Crystal & Symmetry & Theory & Remark & ΔE$_{mix}$ vs. P2/c ScTaO$_4$ and P2/c ScNbO$_4$ [meV per atom] \\
\hline
monoclinic Sc$_2$TaNbO$_8$ & P2 & PBEsol & doubtful: it includes the strain energy of another functional's geometry & -0.001 \\